Computed values

Ba2CaPd2 (space group Immm); r2SCAN meta-GGA; colour CIELAB (L*): 73; colour CIELAB (a*): 1; colour CIELAB (b*): 4; colour CIELAB (C*): 5
Ba3La3ScTe8 (space group R-3m); r²SCAN+rVV10; colour CIELAB (L*): 53; colour CIELAB (a*): -4; colour CIELAB (b*): -12; colour CIELAB (C*): 12
CaPd5Au2 (space group I4/mmm); r2SCAN meta-GGA; colour CIELAB (L*): 78; colour CIELAB (a*): 2; colour CIELAB (b*): 2; colour CIELAB (C*): 3
La3NiN (space group Pnma); r2SCAN meta-GGA; colour CIELAB (L*): 74; colour CIELAB (a*): 2; colour CIELAB (b*): 4; colour CIELAB (C*): 4
Ca4ZnAl (space group P4/mmm); r2SCAN meta-GGA; colour CIELAB (L*): 86; colour CIELAB (a*): -4; colour CIELAB (b*): 20; colour CIELAB (C*): 20
ordered LaGa2.5Al1.5 (space group Ibam); r2SCAN meta-GGA; colour CIELAB (L*): 83; colour CIELAB (a*): 1; colour CIELAB (b*): -1; colour CIELAB (C*): 1
BaYbZn2Sn2 (space group P-3m1); r2SCAN meta-GGA; colour CIELAB (L*): 78; colour CIELAB (a*): -5; colour CIELAB (b*): 4; colour CIELAB (C*): 6
LaRh2Al2 (space group I4/mmm); r2SCAN meta-GGA; colour CIELAB (L*): 79; colour CIELAB (a*): 0.00; colour CIELAB (b*): 5; colour CIELAB (C*): 5
Y3IrPd2 (space group Cmmm); r2SCAN meta-GGA; colour CIELAB (L*): 74; colour CIELAB (a*): 6; colour CIELAB (b*): 10; colour CIELAB (C*): 12
MgCuAl3 (space group P21/m); r2SCAN meta-GGA; colour CIELAB (L*): 91; colour CIELAB (a*): 0.00; colour CIELAB (b*): -1; colour CIELAB (C*): 2
TiMo3N4 (space group Pm-3m); r2SCAN meta-GGA; colour CIELAB (L*): 90; colour CIELAB (a*): -1; colour CIELAB (b*): 5; colour CIELAB (C*): 5
SrCaCuSb2 (space group Cmc21); r²SCAN+rVV10; colour CIELAB (L*): 60; colour CIELAB (a*): -5; colour CIELAB (b*): -10; colour CIELAB (C*): 11
Y5Pd2Te (space group I4/mcm); r2SCAN meta-GGA; colour CIELAB (L*): 75; colour CIELAB (a*): -2; colour CIELAB (b*): 11; colour CIELAB (C*): 11
Ca2Bi3 (space group Immm); r²SCAN+rVV10; colour CIELAB (L*): 79; colour CIELAB (a*): -1; colour CIELAB (b*): 0.00; colour CIELAB (C*): 1
SrAcPt2 (space group Amm2); r2SCAN meta-GGA; colour CIELAB (L*): 73; colour CIELAB (a*): 0.00; colour CIELAB (b*): -3; colour CIELAB (C*): 3
Sr2NiRuO6 (space group I4/m); r²SCAN+U; colour CIELAB (L*): 66; colour CIELAB (a*): -5; colour CIELAB (b*): -3; colour CIELAB (C*): 6